Calculated properties

Within PBE, CaPbTi2O6 (P4mm, no. 99) (at 7.5 GPa) is found to have a hole effective mass (harmonic mean over directions) of 0.861 m₀.
Zr3HfO8 (P-4m2) (+1.5% biaxial strain in the (110) plane) was studied in PBEsol, where its cell volume per atom equals 11 Å3/atom.
MgGeO3 (R32, no. 155) (at 2 GPa) was studied in PBE, where its lattice parameter a equals 5.042 Å, its lattice constant c equals 13.46 Å, its crystallographic density Dx equals 4.873 g cm⁻³, its mean NN distance equals 1.947 Å, its shortest Mg–neighbor distance in the first coordination shell equals 1.988 Å and its longest Mg bond length in the first coordination shell equals 2.190 Å. Experiment gives MgGeO3 (ilmenite, R-3) at ambient pressure a density of 4.97 g/cm³.
Within MS2, SnGeTi2O8 (Pmmm, no. 47) (+1.6% uniaxial strain along [001], other dimensions held) is found to have a calculated VBM–CBM gap of 1.7 eV.
SrRuS3 (Imma, no. 74) was studied in r2SCAN, where its DOS within ~0.2 eV of EF equals 0.493 states/eV per atom, its spin polarisation of the electronic states near the Fermi level equals -83.63 % and its largest local magnetic moment (spin contribution) equals 1.068 μB.
Co3NiCu4 (C2, no. 5) was studied in PBEsol, where its lattice parameter a equals 4.983 Å, its cell length b equals 9.896 Å, its lattice constant c equals 4.309 Å, its crystallographic density Dx equals 9.372 g cm⁻³, its mean NN distance equals 2.455 Å and its conventional-cell β equals 125.3 deg.
Within MACE-MPA-0 (machine-learned potential), SrCoOTe (Cmcm, no. 63) (remark: doubtful: it relaxed to a cell whose proportions differ from the given one's by over 8%; without LO-TO splitting) is found to have a top zone-centre optical mode of 402 cm⁻¹.
PdPtNi2O4 (C2/m, no. 12) (-2.4% biaxial strain in the (100) plane) was studied in LDA, where its calculated VBM–CBM gap equals 0.0 eV.
Within PBEsol, Zn4SnSiO8 (I-4, no. 82) is found to have a cell volume per atom of 12 Å3/atom.
Within PET-MAD-S 1.6+D3(BJ) (machine-learned potential), Y2ScInN4 (C2/m, no. 12) is found to have an E_f of -1.6 eV per atom.
Within rVV10, WPtS2Se2 (C2/m) (at 2 GPa) is found to have a DOS within ~0.2 eV of EF of 0.484 states/eV per atom.
Within PBEsol, ZrVC2 (P4/mmm) is found to have a C13 of 112.8 GPa, a C33 of 563.4 GPa, a C44 of 161.4 GPa, a Poisson's ratio (Hill) of 0.219, a longitudinal sound velocity vl (polycrystalline) of 8.834 km/s and a polycrystalline shear wave velocity of 5.300 km/s.
Ba2LaNbO6 (C2/m, no. 12) (-2% biaxial strain in the (100) plane) was studied in PW91, where its electron effective mass equals 0.75 m₀.
In2Ag4Cl5Br (P3m1, no. 156) (-1% biaxial strain in the (10-10) plane) was studied in PBE, where its calculated minimum direct energy gap equals 1.505 eV.
Within RPBE, ScIn3O6 (R3, no. 146) (remark: doubtful: it includes the strain energy of another functional's geometry) is found to have an E_f of -1.8 eV per atom.
ThAu (Cmcm, no. 63) was studied in r2SCAN, where its crystallographic density Dx equals 13.67 g cm⁻³, its mean NN distance equals 3.015 Å, its lattice parameter a equals 3.846 Å, its cell length b equals 11.84 Å, its lattice constant c equals 4.580 Å and its average Au-site bond length (9 nearest neighbors) equals 3.123 Å.
Within SevenNet-0 (machine-learned potential), GeSiO4 (Pmma) is found to have a cell volume per atom of 19 Å3/atom.
TiSi (Cmmm, no. 65) (+2.25% shear strain between [010] and [001]) was studied in PBEsol, where its lowest q = 0 optical phonon frequency ν_opt (minus sign if imaginary) equals 143.9 cm⁻¹.
Ni7Al2Ge2 (P-6m2, no. 187) was studied in LDA, where its calculated VBM–CBM gap equals 0.0 eV.
GaNbO4 (Pmc21) (+1.5% shear strain between [100] and [010]) was studied in PBEsol, where its mean NN distance equals 1.831 Å, its shortest O–neighbor distance in the first coordination shell equals 1.764 Å and its longest O bond length in the first coordination shell equals 2.050 Å.
Within PET-OMat-S (machine-learned potential), Hf3MoSi4 (Pm, no. 6) is found to have a lowest q = 0 optical phonon frequency ν_opt (minus sign if imaginary) of 115.4 cm⁻¹.
Pb2HfTiO6 (Pmm2, no. 25) (+1% biaxial strain in the (100) plane) was studied in PBEsol, where its cell volume per atom equals 13 Å3/atom.
Within PBE, NiAg (R-3m, no. 166) (+1.5% uniaxial strain along [0001], other dimensions held) is found to have a ⟨vF⟩ of 3.103 10⁵ m/s.
SiNbO4 (R-3m, no. 166) was studied in MACE-MPA-0 (machine-learned potential), where its cell volume per atom equals 9 Å3/atom.